monoclinic zirconium dioxide, complex of chlorine replacing oxygen and nitrogen replacing oxygen, charge state -1, total spin 1/2, O sites with CN = 4 (avg. O–Zr 2.21 Å) and CN = 3 (avg. 2.09 Å), point group ≈ C1 by r²SCAN on HSE06 geometries -> net spin on all the Cl atoms 0.01 electrons, net spin on all the N atoms 0.00 electrons, net spin on all the O atoms 0.28 electrons, net spin on all the Zr atoms 0.70 electrons